interstitial F in amorphous InGaZnO4 (cooled at 270 K/ps), at a site where it rests at charge -1 as a fluoride ion, with F bonded to In at 2.15 Å, In at 2.16 Å, In at 2.55 Å, Fermi level at the conduction band minimum, against ½F2 by r2SCAN (remark: a learned potential made the glass; not checked against measurements; one site in one model) → E_f (q = -1) -3.69 eV
CCHCHCC on Ru(10-11) by optB88-vdW//rev-vdW-DF2 (remark: the same calculation in rev-vdW-DF2 missed its lab check) → formation energy relative to CH4(g) and H2(g) 4.62 eV
H(ads) on Mo(110) with an existing NH coverage of 7.1 nm⁻², A = 1.12 nm² by r2SCAN+rVV10//rev-vdW-DF2 (remark: the same calculation in rev-vdW-DF2 missed its lab check on clean surfaces; the layer has a lower arrangement that the search missed; the search may have missed a lower arrangement of the layer) → ΔE_form, H2(g) reference -0.66 eV, ΔΔE_ads vs. clean surface (positive = weaker binding) 0.16 eV